Task: estimate the r²SCAN shifted to the HSE06 gap result for AgInZrS₄ [#74].
Answer: real part of the refractive index for E ∥ a at 589 nm 3.28, refractive index n along [010] at λ = 589 nm 3.40 and refractive index at 589 nm for light polarized along c 3.20

Q: What does r²SCAN shifted to the HSE06 gap give for AmGeF7 [P21]?
A: The refractive index for 589 nm light polarised at an angle of 24° to the a-axis is 1.48, the refractive index n along [010] at λ = 589 nm is 1.49 and the refractive index at 589 nm at 36° to the c axis is 1.51.

Q: What does r²SCAN+rVV10 shifted to the HSE06 gap give for NaTl₂PS₄ [#121]?
A: The refractive index at 589 nm (E ⊥ c) is 2.80 and the refractive index at 589 nm for light polarized along c is 2.71.

Q: What does r²SCAN+rVV10 shifted to the HSE06 gap give for Cs₂IrO₂Cl₄ [#139]?
A: The refractive index at 589 nm (E ⊥ c) is 1.86 and the refractive index at 589 nm for light polarized along c is 2.25.

Q: What does r²SCAN+rVV10 shifted to the HSE06 gap give for CeCl₃·7H₂O [#2]?
A: The refractive index at 589 nm for light polarized along c is 1.52, the refractive index nearly perpendicular to (100) at a wavelength of 589 nm is 1.53 and the index of refraction at 589 nm for polarization perpendicular to the ac-plane is 1.55.

Q: What does r²SCAN+rVV10 shifted to the HSE06 gap give for C₁₃H₁₁N₃O₅ [#4]?
A: The refractive index at 589 nm at 36° to the c axis is 1.55, the refractive index n along [010] at λ = 589 nm is 1.87 and the refractive index for 589 nm light polarised at an angle of 52° to the a-axis is 2.02.

Task: estimate the r²SCAN shifted to the HSE06 gap result for NaLa₅S₈ [#82].
Answer: refractive index at 589 nm (E ⊥ c) 2.73 and refractive index at 589 nm for light polarized along c 2.76

Task: estimate the r²SCAN+rVV10 shifted to the HSE06 gap result for KLaSiS₄ [#4].
Answer: principal refractive index at 589 nm (axis nearly normal to the ab plane) 2.21, refractive index n along [010] at λ = 589 nm 2.25 and refractive index for 589 nm light polarised at an angle of 6° to the a-axis 2.30

Task: estimate the r²SCAN shifted to the HSE06 gap result for MnAlPa₂O₈ [#12].
Answer: refractive index n along [010] at λ = 589 nm 2.10, refractive index at 589 nm at 40° to the c axis 2.13 and refractive index for 589 nm light polarised at an angle of 45° to the a-axis 2.28

Q: What does r²SCAN+rVV10 shifted to the HSE06 gap give for C₈H₁₂N₂O₃ [#4]?
A: The refractive index for 589 nm light polarised at an angle of 31° to the a-axis is 1.57, the refractive index n along [010] at λ = 589 nm is 1.66 and the refractive index at 589 nm at 14° to the c axis is 1.72.

Q: What does r²SCAN shifted to the HSE06 gap give for CaB₂O₄(II)?
A: The real part of the refractive index for E ∥ a at 589 nm is 1.66, the refractive index n along [010] at λ = 589 nm is 1.62 and the refractive index at 589 nm for light polarized along c is 1.67.

Q: What does r²SCAN+U shifted to the HSE06 gap give for FeV2O6 [P42nm]?
A: The refractive index at 589 nm (E ⊥ c) is 3.30 and the refractive index at 589 nm for light polarized along c is 3.13.

Q: What does r²SCAN shifted to the HSE06 gap give for RuAsSe [#14]?
A: The refractive index n along [010] at λ = 589 nm is 4.42, the refractive index at 589 nm at 38° to the c axis is 4.57 and the refractive index for 589 nm light polarised at an angle of 16° to the a-axis is 5.12.

Task: estimate the r²SCAN+rVV10 shifted to the HSE06 gap result for MgScInTe₃ [#63].
Answer: real part of the refractive index for E ∥ a at 589 nm 4.22, refractive index n along [010] at λ = 589 nm 3.96 and refractive index at 589 nm for light polarized along c 4.06

Q: What does r²SCAN shifted to the HSE06 gap give for CsCrTe₂O₈ [#147]?
A: The refractive index at 589 nm (E ⊥ c) is 1.83 and the refractive index at 589 nm for light polarized along c is 1.78.

Q: What does r²SCAN+U shifted to the HSE06 gap give for CrTiAsO₆ [#163]?
A: The refractive index at 589 nm (E ⊥ c) is 2.32 and the refractive index at 589 nm for light polarized along c is 2.21.